DFT results

## A15 triniobium aluminide, Zr_{Nb}, dopant: Zr, 16.7%
DFT (r2SCAN) results
cell length a: 5.236 angstrom
mean distance between the dopant and its 14 nearest neighbours: 3.062 angstrom
per-atom volume change ΔV/V0: 3.304 %

## InSnO3Br (Pmmm), Bi_{Sn}, 1 out of 4
DFT-PBEsol results
cell length a: 3.662 angstrom
unit-cell edge length b: 4.112 angstrom
lattice parameter c: 6.613 angstrom
mean distance between the dopant and its 6 nearest neighbours: 2.338 angstrom
per-atom volume change ΔV/V0: 4.859 %

## In3Ga5As8 (Amm2)
DFT (LDA) results
cell length a: 4.081 angstrom
unit-cell edge length b: 16.32 angstrom
lattice parameter c: 11.57 angstrom

## 15R-zinc sulphide (R3m)
DFT-PBEsol results
cell length a: 3.787 angstrom
lattice parameter c: 46.47 angstrom
measured: a = 3.82, c = 46.8 Å (15R, hexagonal axes)

## MgTaNbO6 (P-421m)
DFT (r2SCAN) results
cell length a: 4.726 angstrom
lattice parameter c: 9.187 angstrom
theoretical density: 6.379 g/cc
mean distance to the closest neighbouring atom: 1.989 angstrom
minimum atomic pair distance r_min: 1.971 angstrom

## In3GaP2As2 (P1)
DFT-PBE results
cell length a: 4.202 angstrom
unit-cell edge length b: 7.312 angstrom
lattice parameter c: 7.323 angstrom

## Hf2NbN3 (P-3m1), Sb_{Nb}, 1 out of 4
DFT-PBE results
cell length a: 3.217 angstrom
lattice parameter c: 7.849 angstrom
mean distance between the dopant and its 6 nearest neighbours: 2.312 angstrom
per-atom volume change ΔV/V0: 3.060 %

## NaMnSb (P4/nmm), Fe_{Mn}, 1 out of 8
DFT-PBEsol results
cell length a: 4.287 angstrom
lattice parameter c: 7.390 angstrom
mean distance between the dopant and its 4 nearest neighbours: 2.630 angstrom
per-atom volume change ΔV/V0: -1.486 %

## CdMg2ZnTe4 (Cm)
DFT (r2SCAN) results
cell length a: 16.78 angstrom
unit-cell edge length b: 4.516 angstrom
lattice parameter c: 7.828 angstrom
lattice parameter β (conventional cell): 117.8 °

## zinc-blende GaSb (F-43m), Sn substituting for Sb, 1 in 16
DFT-PBE results
cell length a: 6.217 angstrom
mean distance between the dopant and its 4 nearest neighbours: 2.652 angstrom
per-atom volume change ΔV/V0: -0.070 %

## ordered In0.5Al0.5Sb (P-4m2)
DFT-PBE results
cell length a: 4.538 angstrom
lattice parameter c: 6.431 angstrom

## Co3Ni2Si10 (R-3m), Au substituting for Ni, 25% Au
DFT (r2SCAN) results
cell length a: 3.778 angstrom
lattice parameter c: 47.66 angstrom
mean distance between the dopant and its 8 nearest neighbours: 2.596 angstrom
per-atom volume change ΔV/V0: 3.610 %

## ordered Ge0.375Si0.625 (Cmm2)
DFT-PBE results
cell length a: 7.880 angstrom
unit-cell edge length b: 7.890 angstrom
lattice parameter c: 5.576 angstrom

## TaW2Mo2 (C2/m)
DFT (r2SCAN) results
cell length a: 13.15 angstrom
unit-cell edge length b: 4.493 angstrom
lattice parameter c: 2.771 angstrom
theoretical density: 15.18 g/cc
mean distance to the closest neighbouring atom: 2.734 angstrom
lattice parameter β (conventional cell): 98.20 °

## ZnI2O6 (P3)
PBE+D3(BJ) results
cell length a: 5.604 angstrom
lattice parameter c: 4.728 angstrom

## MnNiP (P-62m), Sb substituting for P (next to 3 Mn and 6 Ni), 1 in 9
DFT (LDA) results
cell length a: 5.780 angstrom
lattice parameter c: 3.446 angstrom
mean distance between the dopant and its 9 nearest neighbours: 2.426 angstrom
per-atom volume change ΔV/V0: 4.266 %

## ordered NbAs0.5P0.5 (Cm), Hf_{Nb} (site 5 of 6), dopant: Hf, 16.7%
DFT-PBEsol results
cell length a: 12.07 angstrom
unit-cell edge length b: 3.374 angstrom
lattice parameter c: 10.24 angstrom
mean distance between the dopant and its 6 nearest neighbours: 2.624 angstrom
per-atom volume change ΔV/V0: 2.030 %

## fcc aluminum
DFT-PBE results
cell length a: 4.040 angstrom
theoretical density: 2.718 g/cc
mean distance to the closest neighbouring atom: 2.857 angstrom
minimum atomic pair distance r_min: 2.857 angstrom
measured: a = 4.05 Å, density = 2.7 g/cm³ (fcc)

## cotunnite-type SrH2 (Pnma), Ca substituting for Sr, 1 in 8
DFT-PBEsol results
cell length a: 6.193 angstrom
unit-cell edge length b: 3.785 angstrom
lattice parameter c: 7.133 angstrom
mean distance between the dopant and its 9 nearest neighbours: 2.479 angstrom
per-atom volume change ΔV/V0: -2.523 %

## Ta2W2Ge3Si5 (Pm)
DFT (r2SCAN) results
cell length a: 4.663 angstrom
unit-cell edge length b: 4.642 angstrom
lattice parameter c: 8.062 angstrom

## CdZnSe2 (R3m), Cu substituting for Zn, 1 in 7
DFT-PBE results
cell length a: 4.185 angstrom
lattice parameter c: 20.75 angstrom
mean distance between the dopant and its 4 nearest neighbours: 2.463 angstrom
per-atom volume change ΔV/V0: -0.879 %

## WC-type vanadium nitride
DFT-PBEsol results
cell length a: 2.713 angstrom
lattice parameter c: 2.623 angstrom
theoretical density: 6.452 g/cc
mean distance to the closest neighbouring atom: 2.043 angstrom
minimum atomic pair distance r_min: 2.043 angstrom
measured: VN (cubic, Fm-3m): density = 6.11 g/cm³

## In3GaAs4 (P-43m)
DFT-PBE results
cell length a: 6.081 angstrom

## WMoSi4 (P2)
DFT (r2SCAN) results
cell length a: 4.583 angstrom
unit-cell edge length b: 7.940 angstrom
lattice parameter c: 6.597 angstrom